First-principles data

compound  space group  system  method  remark  result
monoclinic HfO2  P21/c  Sr on Hf's site next to a vacancy of O, on the O site with 3 Hf neighbours at a mean 2.08 Å, net spin 1 μB at charge +1 and 0 μB at charge 0  DD-r2SCAN  one charge is never the lowest (negative U); such values missed their lab check  accepting-mode phonon energy ħΩ for charge state +1, along the +1/0 configuration coordinate 30 meV; reorganisation energy λ for q = 0, starting at the q = +1 equilibrium geometry 1.39 eV; Huang–Rhys factor S for relaxation in charge state 0 from the geometry of charge state +1 38; accepting-mode phonon energy ħΩ for charge state 0, along the +1/0 configuration coordinate 32 meV; 0 K emission peak width (FWHM) for capture of a CBM electron by the +1 charge state 0.57 eV
HfSiO4  I41/amd  Si on Hf's site, net spin 1 μB at charge +1 and 0 μB at charge 0  r2SCAN  the same atoms are lower as another defect; such values missed their lab check  accepting-mode phonon energy ħΩ for charge state +1, along the +1/0 configuration coordinate 27 meV; reorganisation energy λ for q = 0, starting at the q = +1 equilibrium geometry 0.68 eV; Huang–Rhys factor S for relaxation in charge state 0 from the geometry of charge state +1 14; accepting-mode phonon energy ħΩ for charge state 0, along the +1/0 configuration coordinate 33 meV; 0 K emission peak width (FWHM) for capture of a CBM electron by the +1 charge state 0.49 eV
Ge-I  -  N–O defect pair (N_Ge–Oᵢ), net spin 1 μB at charge 0 and 0 μB at charge -1  HSE06  such values missed their lab check  accepting-mode phonon energy ħΩ for charge state 0, along the 0/-1 configuration coordinate 15 meV; reorganisation energy λ for q = -1, starting at the q = 0 equilibrium geometry 0.31 eV; Huang–Rhys factor S for relaxation in charge state -1 from the geometry of charge state 0 22; accepting-mode phonon energy ħΩ for charge state -1, along the 0/-1 configuration coordinate 14 meV
MgO  Fm3̄m, No. 225  substitutional N impurity at the O site (N_O), net spin 1 μB at charge +2 and 2 μB at charge +1  HISS  one charge is never the lowest (negative U); a lower electronic state was found; one vibration describes it poorly; such values missed their lab check  accepting-mode phonon energy ħΩ for charge state +2, along the +2/+1 configuration coordinate 118 meV; Huang–Rhys factor S for relaxation in charge state +1 from the geometry of charge state +2 130; accepting-mode phonon energy ħΩ for charge state +1, along the +2/+1 configuration coordinate 45 meV; 0 K emission peak width (FWHM) for capture of a CBM electron by the +2 charge state 0.72 eV